DFT results

One extra Al atom in orthorhombic Ni5Al3 [Cmmm] (on the Ni sublattice, displacing the host Ni, axes chosen with a < b) was studied in PBEsol + dilute-defect thermodynamics (remark: not checked against measurements; may not be converged with the cell's size; may depend on the cell's size), where its effective defect formation energy in the stoichiometric compound at low temperature equals 4.05 eV.